{"formula": "tetragonal Cd6LaSc intermetallic", "sg": "P4/mmm", "xc": "DFT (r2SCAN)", "formation energy per atom [eV per atom]": -0.28}
{"formula": "hexagonal UAu2 intermetallic", "sg": "P6/mmm", "xc": "HISS", "remark": "not the ground state; doubtful: it relaxed to a cell whose proportions differ from the given one's by over 8%", "magnetic moment per atom [Bohr magnetons per atom]": 0.77}
{"formula": "monoclinic ordered Sn0.5Ge0.125Si0.375", "sg": "Cm", "case": "+0.8% biaxial strain in the (001) plane", "xc": "DFT (r2SCAN)", "unit-cell parameter a [Å]": 14.26, "lattice parameter b [Å]": 4.293, "unit cell dimension c [Å]": 7.371, "density ρ [g/cm³]": 4.724, "average distance from each atom to its closest neighbor [Å]": 2.509, "shortest Si nearest-neighbour distance [Å]": 2.368}
{"formula": "tetragonal Ti2IrRh5 intermetallic", "sg": "I4/mmm", "xc": "BEEF-vdW", "DOS near E_F (about ±0.2 eV) [states/eV per atom]": 0.966}
{"formula": "Zr5Al2B3", "sg": "R-3m", "xc": "DFT (r2SCAN)", "DOS near E_F (about ±0.2 eV) [states/eV per atom]": 0.634}
{"formula": "NiAgCu6", "sg": "P2/m", "case": "at 7.5 GPa", "xc": "EAM (force field)", "volume per atom [Å^3/atom]": 11.9}
{"formula": "tetragonal barium stannate", "sg": "P4/mmm", "case": "on the lattice of BaTiO3", "xc": "DFT (PBEsol)", "average distance from each atom to its closest neighbor [Å]": 2.151, "average distance from the Sn site to its 6 nearest neighbors [Å]": 1.993}
{"formula": "TaIr2", "sg": "Fd-3m", "xc": "BLYP", "remark": "doubtful: it includes the strain energy of another functional's geometry", "formation energy per atom [eV per atom]": -0.17}
{"formula": "Sc2Ti2ReAl3", "sg": "I-4m2", "xc": "DFT (r2SCAN)", "density ρ [g/cm³]": 5.538, "average distance from each atom to its closest neighbor [Å]": 2.776, "unit-cell parameter a [Å]": 4.577, "unit cell dimension c [Å]": 12.96, "average distance from the Re site to its 8 nearest neighbors [Å]": 2.779}
{"formula": "monoclinic silicon diselenide", "sg": "C2", "xc": "hybrid DFT (HSE06)", "theoretical bandgap [eV]": 3.17, "experiment": "SiSe2 (phase not stated): band gap = 2.4 eV"}
{"formula": "hexagonal hafnium aluminum carbide (Hf5AlC2)", "sg": "P-6m2", "xc": "hybrid DFT (HSE06)", "DOS near E_F (about ±0.2 eV) [states/eV per atom]": 0.234}
{"formula": "monoclinic Sc3Te2Se2", "sg": "C2/m", "xc": "PET-OMat-S (machine-learned potential)", "Hill shear modulus [GPa]": 32.64, "Hill-averaged Young's modulus [GPa]": 80.24, "Poisson's ratio (Hill)": 0.229, "polycrystalline longitudinal elastic wave velocity v_l [km s⁻¹]": 4.271, "polycrystalline transverse sound velocity [km s⁻¹]": 2.532, "elastic-constant Debye temperature T_D [K]": 283.5}